- silver: DFT-PBE lattice parameter a 4.147 Å, calculated density 10.05 g/cm³, mean nearest-neighbour distance 2.932 Å, min. internuclear distance 2.932 Å [measured: a = 4.086 Å (99.999% purity), density = 10.5 g/cm³ (pure)]
- germanium disulfide, nanosheet: DFT-PBEsol lattice parameter a 3.463 Å, vertical height h between the lowest and highest atoms 2.850 Å